First-principles data

[r²SCAN] A15 niobium-tin: density of states N(E) averaged over approximately EF ± 0.2 eV = 1.423 states/eV per atom
[PBEsol] tetragonal LaAgIn₂Al (space group I4̄m2): density of states N(E) averaged over approximately EF ± 0.2 eV = 0.265 states/eV per atom
[HSE06] MnNiSeS (space group Pmm2), +2% uniaxial strain along [010], other dimensions held: density of states N(E) averaged over approximately EF ± 0.2 eV = 0.244 states/eV per atom, mean magnitude of the group velocity on the Fermi surface = 6.918 10⁵ m/s
[PBEsol] Cu2CdSnSe4 (space group Pmm2), +3% shear strain between [001] and [010]: density of states N(E) averaged over approximately EF ± 0.2 eV = 0.098 states/eV per atom, strain energy per atom = 1.913 meV per atom, τ = 0.846 GPa
[r²SCAN] monoclinic HfNb₃Si₂Ge₂ (space group Pm), +2.4% shear, axes [001] and [010]: density of states N(E) averaged over approximately EF ± 0.2 eV = 0.521 states/eV per atom, strain energy per atom = 3.625 meV per atom, τ = 2.979 GPa
[rev-vdW-DF2] CoAsS3 (space group C2/m), on the lattice of CoPS3: density of states N(E) averaged over approximately EF ± 0.2 eV = 0.083 states/eV per atom
[PBEsol] hexagonal ZrRuSi (space group P6̄2m), +3% [112̄0] uniaxial strain: density of states N(E) averaged over approximately EF ± 0.2 eV = 0.494 states/eV per atom, strain energy per atom = 11.06 meV per atom, σ (uniaxial, tension positive) = 7.520 GPa
[r²SCAN] WCu5 (space group P-62m): density of states N(E) averaged over approximately EF ± 0.2 eV = 0.374 states/eV per atom